First-principles data

Crystal & Symmetry & Case & Method & Work function [eV] & measured \\
\hline
Ti2Ge(112) & I4/mcm, #140 & - & DFT (r2SCAN) & 3.79 & - \\
Zr2Ga & I4/mcm & (312) surface & DFT (r2SCAN) & 3.84 & - \\
BaPd3P2 & C2/m & (10-1) surface & DFT (r2SCAN) & 2.71 & - \\
TaCu3 & Fm-3m & (111) surface & DFT (r2SCAN) & 4.91 & - \\
VWO4 & Pbcn & (010) surface & DFT (r2SCAN) & 3.00 & - \\
CaB4 & P4/mbm & (111) surface & DFT (r2SCAN) & 3.34 & - \\
Y3Si(010) & Pnma, #62 & - & DFT (r2SCAN) & 2.86 & - \\
Rh3Co2La2B4(111) & Fmmm, #69 & - & DFT (r2SCAN) & 3.02 & - \\
ZnNi6La12(111) & Im-3, #204 & NSP calculation & DFT (r2SCAN) & 2.88 & - \\
InScTe2(10-14) & R-3m, #166 & - & r²SCAN+rVV10 & 3.57 & - \\
molybdenum iron boride (Mo2FeB2) & P4/mbm, #127 & (201) slab & DFT (r2SCAN) & 4.77 & - \\
Co2Mg3Dy4(10-1) & P2/m, #10 & - & DFT (r2SCAN) & 3.37 & - \\
Pb8Te(211) & I4/mmm, #139 & - & DFT (r2SCAN) & 3.88 & - \\
Ag2Au2In & C2/m & (21-1) surface & DFT (r2SCAN) & 4.63 & - \\
Pt2Rh2Re(105) & I4/mmm, #139 & - & DFT (r2SCAN) & 5.32 & - \\
NiTi2Zr(100) & Cmcm, #63 & NSP calculation & DFT (r2SCAN) & 3.91 & - \\
Ir3Sm2Ge5(010) & Ibam, #72 & - & DFT (r2SCAN) & 4.04 & - \\
AlPtTi(10-12) & P63/mmc, #194 & - & DFT (r2SCAN) & 4.35 & - \\
D022 TiAl3 & I4/mmm & (101) surface & DFT (r2SCAN) & 4.38 & - \\
ThAlSi2 & P-3m1 & (10-12) surface & DFT (r2SCAN) & 3.58 & - \\
NbTi2Si(001) & Cmcm, #63 & - & DFT (r2SCAN) & 2.82 & - \\
Ni2B & I4/mcm & (332) surface, no spin & DFT (r2SCAN) & 5.06 & - \\
Fe3B2 & P4/mbm & (201) surface & DFT (r2SCAN) & 5.01 & - \\
In3Au5Rb2(011) & C2/m, #12 & - & DFT (r2SCAN) & 3.30 & - \\
Al2NbTi3(02-21) & P-3m1, #164 & - & DFT (r2SCAN) & 3.74 & - \\
titanium monoboride (TiB) & Pnma, #62 & (112) slab & DFT (r2SCAN) & 3.79 & - \\
orthorhombic copper germanide(021) & - & - & DFT (r2SCAN) & 4.60 & Cu3Ge (Pmmn): work function = 4.47 eV (epitaxial film on sapphire, average value, Kelvin probe force microscopy) \\
PtFe2(211) & Fd-3m, #227 & - & DFT (r2SCAN) & 4.25 & - \\
CuPS(010) & Pnma, #62 & - & DFT (r2SCAN) & 5.28 & - \\
Al3Cr(110) & I4/mmm, #139 & - & DFT (r2SCAN) & 4.36 & - \\
Mn6Co6Ga3Ge & R-3m & (11-26) surface & DFT (r2SCAN) & 4.24 & - \\
Mn2BaGe2(001) & I4/mmm, #139 & - & DFT (r2SCAN) & 1.60 & - \\